Calculated properties

Within GGA-PBEsol, brookite-phase TiO2 with 6 of the Ti sites in 8 formula units occupied by Hf (single quasi-random supercell, zero stress) (remark: the same calculation in r2SCAN+rVV10 missed its lab check; these methods wrongly put other TiO2 phases below rutile; the brookite cell's phonons weren't tested) is found to have a relative energy (rutile = 0) of -22.5 meV per formula unit.
Within DFT-LDA, α-PbO2-type TiO2 with 2 Ta for Ti and 2 N for O in 8 formula units (lowest arrangement found, stress-free) (remark: the same calculation in r2SCAN+rVV10 missed its lab check; these methods wrongly put other TiO2 phases below rutile; the α-PbO2-type cell's phonons weren't tested) is found to have a relative energy (rutile = 0) of -35.8 meV per formula unit.
an anatase TiO2 supercell of 8 formula units with 4 In and 4 Sb substituting for Ti (most stable arrangement identified, cell fully relaxed at 0 GPa) was studied in HSE06 on r²SCAN+rVV10 geometries (remark: the same calculation in r2SCAN+rVV10 missed its lab check; these methods wrongly put other TiO2 phases below rutile), where its relative energy (rutile = 0) equals 156.4 meV per formula unit.
an anatase TiO2 supercell of 16 formula units with 1 Ba substituting for Ti and 2 F for O (most stable arrangement identified, cell fully relaxed at 0 GPa) was studied in GGA-PBEsol (remark: the same calculation in r2SCAN+rVV10 missed its lab check; the rutile cell is partly reconstructed; the rutile cell can't hold a distortion that may lower it; these methods wrongly put other TiO2 phases below rutile), where its relative energy (rutile = 0) equals -161.8 meV per formula unit.
α-PbO2-type TiO2 co-doped with 1 La on Ti sites and 1 Cl on O sites in 8 formula units (most stable arrangement identified, cell fully relaxed at 0 GPa) was studied in DFT-LDA (remark: the same calculation in r2SCAN+rVV10 missed its lab check; the α-PbO2-type cell is partly reconstructed; these methods wrongly put other TiO2 phases below rutile; the α-PbO2-type cell's phonons weren't tested), where its relative energy (rutile = 0) equals -9.3 meV per formula unit.
Within DFT-LDA, an anatase TiO2 supercell of 8 formula units with 1 Y and 1 V substituting for Ti (most stable arrangement identified, cell fully relaxed at 0 GPa) (remark: the same calculation in r2SCAN+rVV10 missed its lab check; functionals give different forms of the rutile cell; these methods wrongly put other TiO2 phases below rutile) is found to have a relative energy (rutile = 0) of -42.5 meV per formula unit.
brookite-phase TiO2 with 4 of the Ti sites in 8 formula units occupied by Zr (single quasi-random supercell, zero stress) was studied in DFT-LDA (remark: the same calculation in r2SCAN+rVV10 missed its lab check; the brookite cell is partly reconstructed; these methods wrongly put other TiO2 phases below rutile; the brookite cell's phonons weren't tested), where its relative energy (rutile = 0) equals -97.0 meV per formula unit.
Within GGA-PBEsol, Ti-site co-substituted α-PbO2-type TiO2 (2 In + 2 Ta, 8-f.u. cell) (most stable arrangement identified, cell fully relaxed at 0 GPa) (remark: the same calculation in r2SCAN+rVV10 missed its lab check; these methods wrongly put other TiO2 phases below rutile; the α-PbO2-type cell's phonons weren't tested) is found to have a relative energy (rutile = 0) of -88.7 meV per formula unit.
brookite-phase TiO2 with 7 of the Ti sites in 8 formula units occupied by Ge (single quasi-random supercell, zero stress) was studied in GGA-PBEsol (remark: the same calculation in r2SCAN+rVV10 missed its lab check; these methods wrongly put other TiO2 phases below rutile; the brookite cell's phonons weren't tested), where its relative energy (rutile = 0) equals 128.2 meV per formula unit.
Within GGA-PBEsol, anatase-type TiO2 containing 2 oxygen vacancies and 2 Ti-site Ca for every 8 formula units (most stable arrangement identified, cell fully relaxed at 0 GPa) (remark: the same calculation in r2SCAN+rVV10 missed its lab check; the rutile cell is probably only metastable; the rutile cell is partly reconstructed; the anatase cell is probably only metastable; the anatase cell is partly reconstructed; these methods wrongly put other TiO2 phases below rutile) is found to have a relative energy (rutile = 0) of -165.8 meV per formula unit.
Within DFT-LDA, Ga-doped brookite TiO2 (2 Ga on Ti sites and 1 oxygen vacancy per 8 f.u.) (most stable arrangement identified, cell fully relaxed at 0 GPa) (remark: the same calculation in r2SCAN+rVV10 missed its lab check; these methods wrongly put other TiO2 phases below rutile; the brookite cell's phonons weren't tested) is found to have a relative energy (rutile = 0) of -26.0 meV per formula unit.
brookite TiO2 with 2 Mg for Ti and 2 O vacancies in 8 formula units (most stable arrangement identified, cell fully relaxed at 0 GPa) was studied in HSE06 on r²SCAN+rVV10 geometries (remark: the same calculation in r2SCAN+rVV10 missed its lab check; the rutile cell is probably only metastable; the brookite cell is partly reconstructed; these methods wrongly put other TiO2 phases below rutile; the brookite cell's phonons weren't tested), where its relative energy (rutile = 0) equals -151.9 meV per formula unit.
anatase TiO2 with 1 Zn for Ti and 1 W for Ti in 8 formula units (lowest arrangement found, stress-free) was studied in HSE06 on r²SCAN+rVV10 geometries (remark: the same calculation in r2SCAN+rVV10 missed its lab check; these methods wrongly put other TiO2 phases below rutile), where its relative energy (rutile = 0) equals -92.5 meV per formula unit.
α-PbO2-type TiO2 with 2 Zn for Ti and 2 O vacancies in 8 formula units (most stable arrangement identified, cell fully relaxed at 0 GPa) was studied in r²SCAN+rVV10 (remark: this method missed its lab check; the rutile cell is probably only metastable; the α-PbO2-type cell is probably only metastable; the α-PbO2-type cell is partly reconstructed; these methods wrongly put other TiO2 phases below rutile; the α-PbO2-type cell's phonons weren't tested), where its relative energy (rutile = 0) equals -137.0 meV per formula unit.
Ti-site co-substituted α-PbO2-type TiO2 (2 Ga + 2 Sb, 8-f.u. cell) (most stable arrangement identified, cell fully relaxed at 0 GPa) was studied in GGA-PBEsol (remark: the same calculation in r2SCAN+rVV10 missed its lab check; these methods wrongly put other TiO2 phases below rutile; the α-PbO2-type cell's phonons weren't tested), where its relative energy (rutile = 0) equals 33.5 meV per formula unit.
Within GGA-PBEsol, TiO2 (anatase, 16 f.u.) with Sr on 1 of the Ti sites and 2 H in interstitial positions (most stable arrangement identified, cell fully relaxed at 0 GPa) (remark: the same calculation in r2SCAN+rVV10 missed its lab check; the rutile cell can't hold a distortion that may lower it; these methods wrongly put other TiO2 phases below rutile) is found to have a relative energy (rutile = 0) of -70.9 meV per formula unit.